Computed values

An O atom (bonded to 1 In and 3 Zn; 3.79 Å from the defect) at interstitial H (charge -1; as H on metal; nearest metals Zn at 1.6 Å, Zn at 1.8 Å, Zn at 1.8 Å, Zn at 2.5 Å and Zn at 3.3 Å) in amorphous In-Zn-O with In:Zn = 1:3 was studied in DFT (r2SCAN) (remark: such values missed their lab check; a learned potential made the glass; usually not the lowest form at this charge), where its ¹⁷O quadrupolar coupling constant C_Q equals -2.18 MHz and its asymmetry parameter of the nuclear quadrupole interaction equals 0.69. Within hybrid DFT (HSE06), Al-site Mn in AlN (lowest-energy configuration for each charge state) (remark: not checked against measurements) is found to have a thermodynamic transition level ε(0/-1) relative to the valence band maximum at a hydrostatic volumetric strain of -1.5% of 2.384 eV, a thermodynamic transition level ε(0/-1) relative to the valence band maximum at a hydrostatic volumetric strain of +1.5% of 2.247 eV, a thermodynamic transition level ε(0/-1) relative to the valence band maximum under -2% biaxial strain in the (001) plane of 2.486 eV, a thermodynamic transition level ε(0/-1) relative to the valence band maximum under +2% biaxial strain in the (001) plane of 2.129 eV, a (0/-1) charge transition level above the VBM at -1% strain under uniaxial stress along [100], most favorable defect orientation of 2.352 eV and a (0/-1) charge transition level above the VBM at +1% strain under uniaxial stress along [100], most favorable defect orientation of 2.282 eV. gallium-doped Hf0.5Zr0.5O2, antipolar orthorhombic phase (Pbca), 6.25% of cation sites doped, 1.56% of oxygen sites vacant as compensation (in-plane cell vectors of the polar phase's (001) plane scaled by -1% biaxial strain, own orientation of lowest energy, one special quasi-random Hf15Zr15Ga2O63 cell) was studied in HSE06 on r2SCAN+rVV10 geometries (remark: not checked against measurements), where its film energy relative to the polar orthorhombic phase (Pca2_1) film equals -3.4 meV per formula unit. Within transition-state theory on optB88-vdW//r2SCAN+rVV10 (no better than guessing on published processes), the initial uptake of bis(ethylbenzene)molybdenum after the inhibitor butanal (100 Pa; a full layer wherever it stays) on bare Mo(110) versus amorphous Si3N4 with 4.3 NH2 and 4.3 NH per nm² (P_prec = 10 Pa) (remark: r2SCAN+rVV10 missed its lab check on sticking probabilities; first steps on ideal surfaces, not a film's selectivity; one patch of a glass that a learned potential made; the slab has a lower form; this approach missed its lab check on selectivity; uptake on Mo(110) may be too high; uptake on Si3N4 is rough) is found to have a decadic logarithm of the uptake rate ratio r(Mo(110))/r(Si3N4) at 150 °C of -16.2, a decadic logarithm of the uptake rate ratio r(Mo(110))/r(Si3N4) at 250 °C of -13.0 and a decadic logarithm of the uptake rate ratio r(Mo(110))/r(Si3N4) at 350 °C of -10.8. An O atom (bonded to 2 In and 1 Ga at 1.85 to 2.12 Å) in a-InGaZnO4 (low density, 4.75 g/cc) (pristine structure from quench run 3) was studied in DFT (r2SCAN) (remark: such values missed their lab check; a learned potential made the glass), where its ¹⁷O quadrupolar coupling constant C_Q equals 4.84 MHz and its asymmetry parameter of the nuclear quadrupole interaction equals 0.47. Within LAK on r2SCAN geometries, an In atom (bonded to 4 O; to 5 O without the defect; 3.82 Å from the defect) at an O vacancy holding one H (charge -1; as H on metal; the missing O was bonded to 1 In, 1 Ga and 2 Zn; nearest metals Ga at 1.7 Å, Zn at 2.1 Å, In at 2.5 Å, Zn at 2.9 Å and Zn at 3.5 Å) in amorphous In-Ga-Zn-O (In:Ga:Zn = 4:2:3) (remark: such values missed their lab check, which had only other elements; a learned potential made the glass; it may ionize in a larger cell; metals trap two of the electrons, and in HSE06 such forms are almost never as stable as charge +1) is found to have a ¹¹⁵In quadrupolar coupling constant C_Q of 256 MHz. Within DFT (r2SCAN), Si3Ge in the P-4m2 structure with 3.12% substitution of Ge by B (3.8×10²⁰ cm⁻³) (ordered alloy phase, periodic dopants in the neutral charge state, lattice vectors of the r2SCAN-relaxed undoped host) (remark: not checked against measurements) is found to have a mean Δa/a_0 (free cell) of -0.262 %, a (c − c₀)/c₀ expected on cell optimisation of -0.251 %, a relative change in lattice parameter perpendicular to c at zero stress of -0.267 %, a dopant lattice expansion coefficient β = (Δa/a)/N of -6.94 Å^3 and a calculated lattice-strain contribution to the doping-induced band gap change of -0.018 eV. Within r2SCAN with a full core hole, an O atom (neighbours In at 2.04 Å (which has 5 O), In at 2.06 Å (6 O), In at 2.09 Å (5 O)) in amorphous form of In2O3 (non-defective cell, melt-quench realization 2, spectrum broadened by 1 eV, photon energies calibrated using the experimental ZnO peak) (remark: such values missed their lab check; a learned potential made the glass) is found to have an O K-edge absorption onset at a cross section of 0.25 Mb of 531.35 eV, an absorption-weighted mean photon energy ⟨E⟩ at the O K edge from 528 to 548 eV of 538.26 eV, a photon energy of the 1st of 2 absorption maxima at the oxygen K edge of 533.8 eV and an energy of the 2nd of 2 maxima in the oxygen K-edge X-ray absorption spectrum of 537.7 eV. An O atom (bonded to 1 In and 3 Zn; 3.13 Å from the defect) at an O vacancy holding two H (charge 0; as two H on metals; the missing O was bonded to 1 In, 1 Ga and 1 Zn; nearest metals Ga at 2.2 Å, Zn at 2.2 Å, In at 2.3 Å, Zn at 3.3 Å and Zn at 3.5 Å) in amorphous In-Ga-Zn-O (In:Ga:Zn = 1:3:6) was studied in DFT (r2SCAN) (remark: such values missed their lab check; a learned potential made the glass), where its ¹⁷O quadrupolar coupling constant C_Q equals -2.08 MHz and its asymmetry parameter of the nuclear quadrupole interaction equals 0.76. O-site C in monoclinic HfO2 [P2_1/c] (+3 charge state, spin-1/2, at the O site with 3 Hf neighbors at an average distance of 2.08 Å, near-C1 symmetry) was studied in r2SCAN on HSE06 geometries, where its net spin magnetization summed over all C sites equals 0.54 electrons, its net spin magnetization summed over all Hf sites equals 0.17 electrons and its net spin magnetization summed over all O sites equals 0.29 electrons. the first intermediate in the aqueous cleavage of the Si-O bond of Si(OSiH3)2F-OSiH3 (a cluster model of SiO2) by F⁻ (3 further explicit waters, etchant at 1 mol/L, associative path; at this point: adduct) was studied in B3LYP-D4/C-PCM, where its Si–O distance to the leaving group equals 1.675 Å. The reaction Zr* + 4 F* + 2 Si(CH3)3(OCH3)(g) → Zr vacancy + ZrF2(OCH3)2(g) + 2 SiF(CH3)3(g) at a top Zr atom (originally bonded to 6 F) on β-ZrF4(100) (1.54 nm² cell) was studied in HSE06-D3(BJ)//r2SCAN+rVV10 (remark: r2SCAN+rVV10 missed its lab check on which materials etch), where its energy change of the overall reaction per etched atom equals 2.81 eV. Within HSE06 (relaxed in HSE06), interstitial O in amorphous In-Zn oxide (In:Zn = 1:2) (at a site where it rests at charge 0 as a peroxide ion, with O bonded to In at 2.18 Å, In at 2.23 Å, In at 2.32 Å, and O bonded to Zn at 2.02 Å, Zn at 2.05 Å, Zn at 2.27 Å) (remark: a learned potential made the glass; not checked against measurements, and a related check on crystals missed; one site in one model; includes a lasting rearrangement of the glass; a lower form of another sort isn't counted) is found to have an E_CBM - E(0/−) of 0.13 eV, an E_CBM - E(−/2−) of 1.02 eV, an E(0/−) - E_VBM of 1.89 eV and an E(−/2−) - E_VBM of 0.99 eV. near-interface Si dangling bond (back bonds: 2 Si, 1 O) in a HfO2/SiO2/Si(001) stack (0.5 Å into the Si from interface 4, the lower (001) face of Si against SiO2, total charge 0, reaction: Si-H + H2O → Si-OH + H2) was studied in DFT (r2SCAN) (remark: one path at one site in one model; more than one step, with one saddle converged; the products have a lower arrangement; not checked against measurements), where its activation energy of the reverse reaction equals 1.41 eV. the reaction CNH* → CN* + H* on Si-terminated ZrSi2(021) (axes c < a < b) was studied in rev-vdW-DF2 (remark: not checked against measurements), where its Δ_rE for separately adsorbed species equals -0.47 eV. Within ωB97M-V/SMD//B3LYP-D4, the aqueous cleavage of the Ti-N bond of Ti(NH2)3-NHTi(NH2)3 (a cluster model of a nitrogen-rich nitride of Ti) by H3PO4 (3 extra explicit H2O, [etchant] = 1 M, incoming ligand coordinates to the metal first) (remark: this method missed its lab check; no saddle was found, so a constrained structure stands in for it; includes the metal's uptake of water; the metal may hold too few waters; forms with a further bridge, which can be much lower, were left out) is found to have an electronic energy of TS2 (Ti-N bond cleavage) relative to the separated reactants of -509.1 kJ mol⁻¹. Within r2SCAN+rVV10, a single Cu adatom on one layer of pseudomorphic Mo on Ta(110) (remark: the added element's arrangement is assumed) is found to have a shortest distance to an Mo atom at the transition state of the lowest-barrier hop of 2.47 Å, a height h at the TS of the most favorable hop, above the top atom of the clean surface of 1.87 Å, a Bader charge at the transition state of the lowest-barrier hop of -0.30 e and an abs(μ_spin) on the adatom (Hirshfeld, easiest-hop saddle) of 0.00 Bohr magnetons. The band of the antisymmetric N-H stretch of hydrogen-bonded NH2 bonded to Si (the higher in wavenumber of 2 such; one mode per cell) at the reacting site after the step N-MoF5* + N2H4 → N-MoF4(NHNH2)* + HF (earlier: MoF6 binds at N-H and loses F as HF; one surface proton had also moved) on β-phase Si3N4 (0001) surface with areal densities of 6.0 NH2/nm² and 6.0 NH/nm² (cell area 1.5 nm²) was studied in DFT-PBEsol (remark: not checked against measurements; the product may have lower forms), where its infrared intensity per cell for polarization perpendicular to the surface equals 7.8 km/mol. gaseous AlFCl (name: chlorofluoroaluminium) was studied in ωB97X-D3(BJ), where its Hirshfeld atomic charge of Al equals 0.51 e, its Hirshfeld atomic charge of F equals -0.30 e, its Hirshfeld atomic charge of Cl equals -0.20 e, its Hirshfeld spin on Al equals 0.83, its Hirshfeld spin on F equals 0.06 and its Hirshfeld spin on Cl equals 0.11. Within rev-vdW-DF2, ligand loss from Ru(acac)(CH3C(O)CHC(CH2)O)* to give Ru(acac)* and CH3C(O)CHC(CH2)O* on Ru(0001) (acac: acetylacetonate) (remark: this method missed its lab check; the barrier may be too low, as DFT didn't follow the whole path; DFT didn't follow the whole path; an earlier saddle may be higher) is found to have an activation energy (E_a) relative to the adsorbed reactant state of 1.27 eV. Within DD-RSH-CAM, Cr on Hf's site in HfZrO4 [P-1] (an ordered alloy) (remark: less sure for a partly filled d or f shell; this method missed its lab check) is found to have an E(−/2−) - E_VBM of 4.97 eV and an E_CBM - E(−/2−) of 1.55 eV. Within ωB97X-D3(BJ), gaseous InCl2(OPh)⁺ (doublet, cation of: dichloro(phenoxo)indium) is found to have a Hirshfeld atomic charge of In of 0.82 e, a least positive chlorine partial atomic charge (Hirshfeld) of -0.14 e, a most positive Hirshfeld charge on a single Cl atom of -0.12 e, a Hirshfeld charge on the phenoxo ligand of 0.45 e, a Hirshfeld spin on In of 0.01 and a Hirshfeld spin population ρ_spin of each Cl of 0.00. Within DFT (r2SCAN), MoSi2 [I4/mmm] (C11b structure, [001] tension at a constant hydrostatic pressure of 4 GPa, other stress components relaxed, stress and strain relative to the hydrostatic state) is found to have a true tensile stress at 1% strain of 5.10 GPa, a true tensile stress at 2.5% strain of 12.1 GPa, a true tensile stress at 5% strain of 21.8 GPa, a true tensile stress at 7.5% strain of 29.2 GPa and a true tensile stress at 10% strain of 34.3 GPa. a 3-atom Au cluster on bare GaAs(110) (unreacted with the surface) was studied in r2SCAN+rVV10 (remark: this method missed its lab check), where its energy of the heaped or upright form less the flat-lying form equals 1.57 eV. A Hf atom (bonded to 4 I, and to 4 Cu of the surface) of intact adsorbed HfI4 on uncovered (111) face of copper (areal coverage of 1.14 per square nanometer) was studied in r2SCAN on r2SCAN+rVV10 geometries, where its Bader effective charge of hafnium in the ground state equals 1.76 e, its Bader atomic charge q(Hf) in the core-hole final state, hole charge counted equals 1.30 e and its gain in QTAIM electron population of the adsorbate due to the core hole (exaggerates the charge transfer) equals 1.22. an isolated pair of neutral O and Te atoms (lowest electronic state found, positive if the Te end is positive) was studied in scalar-relativistic r2SCAN, where its dipole moment function μ(R) at R = 0.5 Å equals 2.13 D, its dipole moment function μ(R) at R = 0.6 Å equals -0.94 D, its dipole moment function μ(R) at R = 0.7 Å equals -1.78 D, its dipole moment function μ(R) at R = 0.8 Å equals -2.32 D, its dipole moment function μ(R) at R = 0.9 Å equals -2.76 D and its dipole moment function μ(R) at R = 1 Å equals -1.69 D. gaseous RuH2F⁻ (triplet, anion of: fluorodihydridoruthenium) was studied in r2SCAN-D4//ωB97X-D3(BJ) (remark: the singlet is spin-contaminated, so the true gap is probably about twice this), where its ΔE(triplet → singlet) excluding zero-point energy equals 0.43 eV. The reaction Al(HCOO)3* → Al vacancy + Al(HCOO)3(g) at a top Al atom (originally bonded to 5 F) on AlF3 in amorphous form (1.39 nm² surface cell) was studied in rev-vdW-DF2//r2SCAN+rVV10 (remark: not checked against measurements; one site of one small amorphous model), where its etch product desorption energy equals 3.76 eV. the reaction tmeda* → CH3N(CH2)CH2CH2N(CH3)CH3* + H* on Al/Co-terminated CoAl(110) (tmeda: tetramethylethylenediamine) was studied in harmonic transition-state theory on rev-vdW-DF2 (remark: this method missed its lab check on barriers), where its log₁₀ of the forward rate constant k_f (s⁻¹) at 200 °C equals 7.5, its log₁₀ of the forward rate constant k_f (s⁻¹) at 300 °C equals 8.4, its log₁₀ of the forward rate constant k_f (s⁻¹) at 400 °C equals 9.1, its log10(k_rev/s⁻¹) at 300 °C, per site at unit coverages equals 2.1 and its log10 of the reaction probability per incident gas molecule at 300 °C equals 0.0. Within rev-vdW-DF2, O in place of one Sc atom in the top plane of the Sc-terminated ScSi(010) surface (axes c < a < b, O relaxes off the site) (remark: run without spin, though it may be magnetic; metastable, as the impurity lies lower away from the site) is found to have a vertical position of O above the clean surface's outermost atoms of -0.27 Å, an off-site displacement of O of 1.85 Å, an O–Si nearest-neighbour distance of 1.71 Å, an O–Sc nearest-neighbour distance of 2.01 Å, a net Bader charge of O of -1.47 e and a maximum host-atom displacement of 0.26 Å. Within B2GP-PLYP-D3(BJ)//ωB97X-D3(BJ), the gas-phase dissociation HNEt2 → CH3CHNHCH2CH3 + H (parent molecule: diethylamine) (remark: not checked against measurements) is found to have a BDE at 0 K of 3.78 eV. Within scalar-relativistic r2SCAN, an isolated neutral Rb–Cs atom pair (Φ = V/V_C, with V_C the bare-nucleus Coulomb repulsion, lowest electronic state found) (remark: not checked against measurements) is found to have a screening function at an interatomic distance of 0.8 Å of 0.0169, a screening function at an interatomic distance of 0.9 Å of 0.0122, a screening function at an interatomic distance of 1 Å of 0.00923, a screening function at an interatomic distance of 1.1 Å of 0.00712, a screening function at an interatomic distance of 1.2 Å of 0.00554 and a screening function at an interatomic distance of 1.3 Å of 0.00432.